HSE06 on r²SCAN geometries gives an O atom (bonded to 1 In and 2 Zn; to 1 In and 3 Zn without the defect; 3.34 Å from the defect) at interstitial H (charge -1; as a hydroxyl; nearest metals Zn at 2.3 Å, Ga at 2.4 Å, Zn at 2.6 Å, Ga at 2.7 Å and Zn at 2.7 Å) in am-InGaZnO4 (remark: such values missed their lab check; a learned potential made the glass; the structure isn't a minimum in HSE06; it may ionize in a larger cell; metals trap two of the electrons, and in HSE06 such forms are almost never as stable as charge +1; includes a lasting rearrangement of the glass) a quadrupole coupling C_Q of ¹⁷O of 3.07 MHz.